Calculated properties

[r²SCAN] amorphous InGaZnO4 of low density (5.24 g/cm³), O atom (bonded to 1 In and 2 Ga; 3.56 Å from the defect) at an O vacancy holding one H (charge -1; as H on metal; the missing O was bonded to 2 Ga and 1 Zn; nearest metals Ga at 1.8 Å, Zn at 2.0 Å, Ga at 2.8 Å, Zn at 3.1 Å and Zn at 3.6 Å) (remark: such values missed their lab check; a learned potential made the glass; it may ionize in a larger cell; metals trap two of the electrons, and in HSE06 such forms are almost never as stable as charge +1): oxygen-17 quadrupolar coupling C_Q = 5.72 MHz, η (EFG) = 0.46